{"compound": "MgC₂ (magnesium acetylide)", "space_group": "P4₂/mnm, No. 136", "method": "HSE06", "calculated minimum direct band gap [eV]": 3.938}
{"compound": "scandium tungsten oxide (Sc₆WO₁₂)", "space_group": "R3̄, No. 148", "method": "HSE06", "calculated minimum direct band gap [eV]": 4.753}
{"compound": "C10H6Ga2F4N4", "space_group": "C2/m", "method": "HISS", "calculated minimum direct band gap [eV]": 5.334}
{"compound": "indium zirconium chloride (In₂ZrCl₆)", "space_group": "R3̄, No. 148", "method": "DSH", "calculated minimum direct band gap [eV]": 4.429}
{"compound": "SnMg₃Si₂O₈", "space_group": "C2/m, No. 12", "system": "under biaxial strain of -1% in the (100) plane", "method": "DD-RSH-CAM", "calculated minimum direct band gap [eV]": 4.649}
{"compound": "Bi₂GeO₅", "space_group": "Cmc2₁, No. 36", "system": "-3.6% axial strain along [010] at fixed cross-section", "experiment": "Bi2GeO5 (orthorhombic, Cmc21): optical gap = 3.35 eV (powder, nanostructure, from absorption edge near 370 nm, nanosheet microflowers, UV-vis diffuse reflectance)", "method": "BLYP", "calculated minimum direct band gap [eV]": 2.752}
{"compound": "Ga₂S₃ (gallium(III) sulfide)", "space_group": "Cm, No. 8", "system": "+1.6% axial strain along [001] at fixed cross-section", "experiment": "unstrained Ga2S3 (Cc): band gap = 3.2 eV", "method": "HSE06", "calculated minimum direct band gap [eV]": 2.590}
{"compound": "InB₃P₃As", "space_group": "Cm, No. 8", "system": "under an applied pressure of 6 GPa", "method": "HSE06", "remark": "doubtful", "calculated minimum direct band gap [eV]": 0.820}
{"compound": "C₆F₄I₂", "space_group": "P2₁/c, No. 14", "system": "under an applied pressure of 1.5 GPa", "method": "HSE06+D3", "calculated minimum direct band gap [eV]": 4.037}
{"compound": "Cd₆Pb₂Se₇S", "space_group": "Cm, No. 8", "method": "optB88-vdW", "remark": "doubtful: the gap is so narrow that the bands may be crossed or inverted", "calculated minimum direct band gap [eV]": 0.638}
{"compound": "AlInPSb", "space_group": "P3m1, No. 156", "method": "PBE0-1/3", "calculated minimum direct band gap [eV]": 1.961}
{"compound": "GaAlSe2", "space_group": "I4/mcm", "system": "+1% biaxial strain in the (001) plane", "method": "vdW-DF-C09", "calculated minimum direct band gap [eV]": 0.317}
{"compound": "cesium magnesium iodide (Cs₂MgI₄)", "space_group": "P2₁/m, No. 11", "method": "PBEsol", "calculated minimum direct band gap [eV]": 3.563}
{"compound": "yttrium tantalum niobium oxide (Y₂TaNbO₈)", "space_group": "P2, No. 3", "method": "DD-RSH-CAM", "calculated minimum direct band gap [eV]": 6.516, "median ħω of optical transitions [eV]": 11.42}
{"compound": "Zr₃HfS₃Se₅", "space_group": "Cm, No. 8", "system": "[010], [100] shear strain component = +1.5%", "method": "HLE16", "calculated minimum direct band gap [eV]": 0.863}
{"compound": "C₄HN₅", "space_group": "P2₁/c, No. 14", "system": "under biaxial strain of +1.6% in the (010) plane", "method": "MS-B86bl", "calculated minimum direct band gap [eV]": 4.313}